Compound  Space group  Case  Functional  Remark  Result
porous methylated silica glass (SiCOH) containing two CH3 groups per three Si (modeled by Si$_{27}$C$_{18}$O$_{45}$H$_{54}$)  -  reaction Si-CH3 + H2S → Si-SH + CH4 of one molecule with one Si-CH3 bond, one bond picked for low TS energy, initial length 1.84 Å, attacked Si coordination: 3 O + 1 C, leaving C coordination: 3 H + 1 Si (111°, 111°, 111° to the bond), values for the product  r2SCAN+rVV10  the glass is a bond-switching model  distance from the attacked Si to the molecule's S 2.13 Å
Ga$_2$O$_3$ (amorphous)  -  Ga atom (neighbours O at 1.90, 2.01, 2.01, 2.05 and 2.18 Å; H at 1.73 Å; nearest metal Ga at 2.96 Å; 1.73 Å from the defect) at an O vacancy with one H 3.4 Å away (charge 0; as H on metal; the missing O was bonded to 3 Ga; the metals nearest to the vacant site are Ga at 2.2 Å, Ga at 2.4 Å, Ga at 2.6 Å, Ga at 3.1 Å and Ga at 3.3 Å)  HSE06 on r2SCAN geometries  not checked against measurements; a learned potential made the glass; this method's Ga and In couplings were 30 to 70% too small in two measured radicals; the isotropic part lacks core polarization; this form is never the stable one in HSE06  isotropic ⁶⁹Ga hyperfine coupling 37.5 MHz; principal ⁶⁹Ga hyperfine value (smallest in size) 35.3 MHz; principal ⁶⁹Ga hyperfine value (middle in size) 35.5 MHz; principal ⁶⁹Ga hyperfine value (largest in size) 41.6 MHz
amorphous In-Zn oxide (In:Zn = 1:5)  -  Zn atom (bonded to 4 O; 3.87 Å from the defect) (the higher in shift of 2 such) at interstitial H (charge +1; as a hydroxyl; nearest metals Zn at 2.4 Å, Zn at 2.4 Å, Zn at 2.6 Å, Zn at 2.6 Å and In at 2.7 Å)  DFT (r2SCAN)  not checked against measurements; a learned potential made the glass; without the cell's charged background, about 0.2 eV higher per unit of positive charge; with the core hole its sign may differ  initial-state Zn 1s binding-energy shift (relative to its element's mean in the defect-free film) 0.07 eV; initial-state Zn 1s binding-energy shift (relative to the same atom without the defect) 0.15 eV
the gas-phase ligand exchange Ta(N(CH3)2)5 + Si2H6 → TaH(N(CH3)2)4 + CH3N(CH3)SiH2SiH3  -  -  PW6B95-D3(BJ)//ωB97X-D3(BJ)  not checked against measurements  reaction enthalpy at 298 K 30.6 kJ/mol
Nb4N3  I4/mmm  interstitial Mn  DFT (r2SCAN)  -  Bader charge of Mn -0.97 e; magnetic moment of Mn 0 μB; relaxation volume 12.2 Å³; shortest Mn-Nb distance 2.21 Å
monoclinic hafnia  #14  complex of titanium substituting for hafnium and nitrogen in an interstitial position, net magnetization 1 μB (q = +2), 0 μB (q = +1)  DD-r2SCAN  a lower electronic state was found; the host also self-traps holes; such barriers missed their lab check, and real ones can be far lower  classical capture barrier from the configuration-coordinate curves (hole capture at charge +1) 0.07 eV; Marcus capture barrier (hole capture at charge +1) 0.01 eV
Sr-doped monoclinic Hf$_{0.5}$Zr$_{0.5}$O$_2$ (P21/c) with 3.12% of cation sites doped, charge-compensating O vacancies on 1.56% of O sites and uncompensated O vacancies on a further 3.12%  -  unstressed, disorder represented by a single Zr$_{16}$Hf$_{15}$SrO$_{61}$ quasirandom cell  DFT (PBEsol)  not checked against measurements  shortest edge of the pseudocubic cell 5.112 Å; middle edge of the pseudocubic cell 5.204 Å; longest edge of the pseudocubic cell 5.274 Å
a-In-Ga-O (cation ratio In:Ga = 3:1)  -  O atom (bonded to 2 In and 1 Ga; 3.16 Å from the defect) at an O vacancy holding two H (charge +2; as one H on metal and a hydroxyl; the missing O was bonded to 2 In and 2 Ga; nearest metals Ga at 1.8 Å, In at 2.4 Å, Ga at 2.4 Å, In at 2.4 Å and Ga at 3.4 Å)  DFT (r2SCAN)  not checked against measurements; a learned potential made the glass; without the cell's charged background, about 0.2 eV higher per unit of positive charge; with the core hole its sign may differ  initial-state O 1s binding-energy shift (relative to its element's mean in the defect-free film) -0.07 eV; initial-state O 1s binding-energy shift (relative to the same atom without the defect) 0.07 eV